According to RPBE, a single Bi adatom on the Co(0001) surface (remark: the same calculation in r2SCAN+rVV10 missed its lab check on barriers) has a hopping diffusion barrier in the easiest direction of 0.026 eV.

According to RPBE, a single Ru adatom on bare TaC(100) (remark: the same calculation in r2SCAN+rVV10 missed its lab check on barriers) has a hopping diffusion barrier in the easiest direction of 0.248 eV.

At the PBEsol level, a Ru self-adatom on Ru(0001) with 25 at.% Al in the outermost layer (remark: not checked against measurements; functionals disagree on its spin; the added element's arrangement is assumed) shows a hopping diffusion barrier in the easiest direction of 0.775 eV.

According to rev-vdW-DF2, a single Rh adatom on bare C54-TiSi2(001) (remark: the same calculation in r2SCAN+rVV10 missed its lab check on barriers; the adatom is metastable, as it's lower once it enters or rearranges the surface; it may sink or react before it hops; the thin slab distorts; the surface is metastable, as it has a lower form) has a hopping diffusion barrier in the easiest direction of 0.525 eV and a hopping diffusion barrier in the second easiest direction of 0.553 eV.

According to PBEsol, a single Cu adatom on Mo(110) with 0.25 ML Ir substituted into the top layer (remark: not checked against measurements; the added element's arrangement is assumed) has a hopping diffusion barrier in the easiest direction of 0.445 eV.

According to r²SCAN+rVV10, a single Cu adatom on W(110) with 0.25 ML Bi substituted into the top layer (remark: not checked against measurements; the adatom is metastable, as it's lower once it enters or rearranges the surface; the added element's arrangement is assumed) has a hopping diffusion barrier in the easiest direction of 0.862 eV.

According to RPBE, one molybdenum adatom on a 1×1 commensurate tungsten overlayer two atomic layers thick on Ta(110) (remark: not checked against measurements; the added element's arrangement is assumed) has a hopping diffusion barrier in the easiest direction of 0.809 eV.

At the PBEsol level, a single Rh adatom on a pseudomorphic Cu overlayer two atomic layers thick on Rh(111) (remark: not checked against measurements; the added element's arrangement is assumed) shows a hopping diffusion barrier in the easiest direction of 0.111 eV and a barrier for exchange with a surface atom of 0.258 eV.

According to RPBE, a single Cu adatom on 0.25 ML N/Cu(111) (remark: not checked against measurements; the added element's arrangement is assumed) has a hopping diffusion barrier in the easiest direction of 0.704 eV.

At the PBEsol level, atomic Fe on single-layer graphene (isolated adatom) (remark: the same calculation in r2SCAN+rVV10 missed its lab check on barriers; assumes that the spin changes freely along the path; functionals disagree on its spin) shows a hopping diffusion barrier in the easiest direction of 0.799 eV.

At the r²SCAN+rVV10 level, an isolated Cu adatom on F-covered Si(111) (F bound 1:1 to the top-layer Si atoms) (remark: this method missed its lab check on barriers; the adatom is metastable, as it's lower once it enters or rearranges the surface; may depend on the cell and k-mesh; an idealized termination) shows a hopping diffusion barrier in the easiest direction of 0.024 eV.

At the rev-vdW-DF2 level, an isolated P adatom on single-layer MoS₂ (remark: the same calculation in r2SCAN+rVV10 missed its lab check on barriers) shows a hopping diffusion barrier in the easiest direction of 0.480 eV.

At the r²SCAN+rVV10 level, a single Zn adatom on bare α-quartz SiO2(0001), closed by siloxane bridges (remark: this method missed its lab check on barriers) shows a hopping diffusion barrier in the easiest direction of 0.020 eV and a hopping diffusion barrier in the second easiest direction of 0.024 eV.

At the HSE06//r²SCAN+rVV10 level, Co/1T-SnS₂ monolayer (single adatom) (remark: the same calculation in r2SCAN+rVV10 missed its lab check on barriers; may depend on the cell and k-mesh) shows a hopping diffusion barrier in the easiest direction of 0.827 eV.

At the r²SCAN+rVV10 level, a single Ir adatom on clean MgO(100) (remark: this method missed its lab check on barriers; assumes that the spin changes freely along the path) shows a hopping diffusion barrier in the easiest direction of 0.570 eV.

At the r²SCAN+rVV10 level, a single molybdenum adatom on iridium (111) subjected to 3% in-plane biaxial compression (remark: not checked against measurements) shows a hopping diffusion barrier in the easiest direction of 0.465 eV.

According to rev-vdW-DF2, a single platinum adatom on the bare NiSi(010) surface indexed in the Pnma setting with b as the smallest lattice parameter (remark: the same calculation in r2SCAN+rVV10 missed its lab check on barriers; probably depends on the cell's size; the thin slab distorts; the surface is metastable, as it has a lower form) has a hopping diffusion barrier in the easiest direction of 0.648 eV and a hopping diffusion barrier in the second easiest direction of 2.168 eV.

At the r²SCAN+rVV10 level, one hydrogen atom adsorbed on the bare (001) face of β-phase Mo₂N (remark: this method missed its lab check on barriers; the slab's magnetism may be an artefact) shows a hopping diffusion barrier in the easiest direction of 0.267 eV and a hopping diffusion barrier in the second easiest direction of 0.288 eV.

According to RPBE, a single W adatom on Au(111) (remark: the same calculation in r2SCAN+rVV10 missed its lab check on barriers; the adatom is metastable, as it's lower once it enters or rearranges the surface) has a hopping diffusion barrier in the easiest direction of 0.040 eV and a barrier for exchange with a surface atom of 0.077 eV.

At the RPBE level, a single Ir adatom on the Ag(111) surface (remark: the same calculation in r2SCAN+rVV10 missed its lab check on barriers) shows a hopping diffusion barrier in the easiest direction of 0.005 eV.

According to rev-vdW-DF2, a single Ti adatom on bare TiC(100) (remark: the same calculation in r2SCAN+rVV10 missed its lab check on barriers) has a hopping diffusion barrier in the easiest direction of 0.453 eV.

According to PBEsol, a single Os adatom on the Os(0001) surface (remark: the same calculation in r2SCAN+rVV10 missed its lab check on barriers) has a hopping diffusion barrier in the easiest direction of 0.801 eV.

At the PBEsol level, a single Al adatom on the Ti(0001) surface (remark: the same calculation in r2SCAN+rVV10 missed its lab check on barriers; the program warned about an electronic state) shows a hopping diffusion barrier in the easiest direction of 0.054 eV.

According to r²SCAN+rVV10, a lone Ru adatom on TiN(111) with a complete NH adlayer where the next N atoms would sit (remark: this method missed its lab check on barriers; the search for paths was incomplete; the adatom is metastable, as it's lower once it enters or rearranges the surface; it may sink or react before it hops; it has partly or wholly broken a bond of the surface; an idealized termination) has a hopping diffusion barrier in the easiest direction of 1.567 eV.